Computed values

Crystal  Space group  Theory  Volume [Å³ per atom]
magnesium palladium platinum boride Mg2Pd4Pt2B  #139  DFT-r2SCAN  14.6